Simulation summary

Q: What does DFT-LDA give for CSi5 [Imm2] (remark: doubtful: it includes the strain energy of another functional's geometry)?
A: The formation enthalpy is 0.12 eV per atom.